Task: estimate the r²SCAN result for Ca₃RuO₅ in P1̄, triclinic.
Answer: average volume per atom 13.0 A^3/atom

Q: What does r²SCAN give for Ni₉Ge in P4/mmm, tetragonal?
A: The bulk modulus B0 is 216 GPa.